* Na2CoTiF8 (Cmmm): r²SCAN+U magnetic moment 0.00 μB per atom